With PBE0-D3(BJ)//ωB97X-D3(BJ), we obtain for the gas-phase ion-pair formation e⁻ + ZnH(NHtBu) → ZnH⁻ + NHtBu⁺ (rearranged) + e⁻ (remark: not checked against measurements) a thermochemical threshold energy at 0 K of 7.38 eV.

With r2SCAN+rVV10, we obtain for a surface N atom (bonded to 5 Ti, and to B of the adsorbate; 0.1 Å above the adsorbate-free surface's top heavy atom) beside intact adsorbed BF3 on TiN(100) (clean surface) (coverage = 0.86/nm2) a shortest bond length N-Ti of 2.21 Å, a longest bond length N-Ti of 2.26 Å and a bond length N-B (to the adsorbate) of 1.53 Å.

Calculations on interstitial N in alpha-Al2O3 (R-3c) (charge +2, spin 1/2, about C1 symmetry, nucleus: O with 1 N at 1.37 Å and 3 Al at 1.97 to 2.15 Å, 1.37 Å from the atom with the most spin) with r2SCAN on HSE06 geometries (remark: a lower, rearranged state exists) yield a quadrupole coupling eQVzz/h of ¹⁷O of -12.4 MHz and a net spin on the atom (in its Voronoi cell) of 0.074 electrons.

With CCSD(T)//PBE0-D3(BJ), we obtain for the gas-phase reaction HfH4 + NH3 → HfH3(NH2) + H2 (remark: not checked against measurements) a reaction enthalpy at 298 K of -140.5 kJ/mol.

With r2SCAN-D4//ωB97X-D3(BJ), we obtain for gaseous PO2I (name: iododioxophosphorus) (remark: not checked against measurements) a vertical ionization energy of 10.60 eV, an adiabatic ionization energy of 10.50 eV, a vertical electron affinity of 1.06 eV, an adiabatic electron affinity of 2.50 eV and an anion vertical detachment energy of 3.40 eV.

Calculations on the reaction CH3* + H* → CH4(g) (recombinative desorption) at two top atoms that surface each other across a trough (Ga-CH3 and As-H) on otherwise unpassivated GaAs(110) surface (1.35 nm² simulation cell) with ωB97M-V//r2SCAN+rVV10 (remark: not checked against measurements) yield a reaction energy (to the separated products) of -0.56 eV, a reaction energy (to the adsorbed products, before desorption) of -0.78 eV and a desorption energy of the gaseous product of 0.22 eV.

Calculations on tetragonal (P42/nmc) HfO2 with La on 12.5% of the cation sites and compensating vacancies on 3.12% of the O sites, with the dopants clustered on neighbouring sites (relaxed lattice, Hf28La4O62 simulation cell) with r2SCAN+rVV10 (remark: not checked against measurements; the tetragonal cell is distorted, and is tetragonal only on average) yield a mean optical permittivity of 4.66.

Calculations on a surface Ru atom (bonded to 9 Ru, and to Ti of the adsorbate; level with the adsorbate-free surface's top heavy atom) beside the adsorbed product of the step Ti(NMe2)4 → Ti(NMe2)3* + NMe2* on clean Ru(0001) (coverage = 0.99/nm2) with r2SCAN+rVV10 (remark: the product may have lower forms) yield a shortest bond length Ru-Ru of 2.61 Å, a longest bond length Ru-Ru of 2.80 Å and a bond length Ru-Ti (to the adsorbate) of 2.49 Å.

With r2SCAN+rVV10, we obtain for an inhibitor layer of 1-octanethiol (bound by OctSH → C8H17S* + ½ H2) on clean Cu(111) (1.48 nm² periodic slab model) (remark: this method missed its lab check on layers' densities and losses) a saturation coverage (until sites run out or further molecules gain over 1.4 eV less than the first) of 6.1 molecules per nm².

Calculations on the gas-phase reaction YCl2(SH) → YCl2 + SH with CCSD(T)//PBE0-D3(BJ) (remark: not checked against measurements) yield a bond dissociation enthalpy at 298 K of 390.5 kJ/mol.

With rev-vdW-DF2, we obtain for the reaction Ir(acac)3(g) + 3/2 SiH(CH3)3(g) → Ir(s) + 3/2 SiH3OC(CH3)(CHC(CH3)(O))(g) + 3/2 Hacac(g) + 9/4 C2H4(g) (Hacac: acetylacetone (enol), acac: acetylacetonate) (remark: this method missed its lab check, putting depositions too far uphill) an electronic reaction energy of 2.66 eV, a reaction free energy with each gas at 1 bar (200 °C) of 0.12 eV, a reaction free energy with each gas at 1 bar (300 °C) of -0.34 eV and a reaction free energy with each gas at 1 bar (400 °C) of -0.79 eV.

With r2SCAN+rVV10, we obtain for one Ne atom in amorphous SiOCN (hydrogen content 11 at.%, cell composition Si40O40N18C10H14) (at one cell's bottleneck, in a ring of 11 Si, 2 C, 2 N and 7 O atoms, centred 2.25 Å from the nearest atom of the undisturbed glass, closest contact Ne to H 2.30 Å, at the transition state) (remark: the glass is a bond-switching model; the top is approximate, as no saddle converged) a Bader charge of Ne of -0.02 e, a largest displacement of an atom of the glass of 0.06 Å and a strain energy of the glass of 0.01 eV.

With ωB97M-V//ωB97X-D3(BJ), we obtain for the electron-induced heterolytic cleavage CaCl2 → CaCl⁺ + Cl⁻ in the gas phase (remark: not checked against measurements) a thermochemical threshold energy at 0 K of 7.32 eV.

With r2SCAN with HSE06 band edges, we obtain for a copper interstitial in YAG (Al5Y3O12) (Ia-3d, cubic) (remark: a lower state may be missing; a further charge may be stable) a lowest stable charge of 0.00 e.

With PBEsol, we obtain for tetragonal (P42/nmc) HfO2 with Y on 9.38% of the cation sites and P on 9.38% of the cation sites (stress-free, one quasi-random Hf26Y3P3O64 cell) (remark: not checked against measurements; the tetragonal cell is distorted, and is tetragonal only on average) a shortest edge of the pseudocubic cell of 5.074 Å, a middle edge of the pseudocubic cell of 5.105 Å and a longest edge of the pseudocubic cell of 5.159 Å.

Calculations on gaseous Cu(C2H4) (name: (ethylene)copper) with ωB97M-V//ωB97X-D3(BJ) yield a Cu 4s share of the orbital emptied by vertical ionization of 87 %, a C 2p share of the orbital emptied by vertical ionization of 5 %, a share of the orbital emptied by vertical ionization that lies outside the free atoms' occupied shells of 6 % and a root-mean-square radius of the orbital emptied by vertical ionization of 1.9 Å.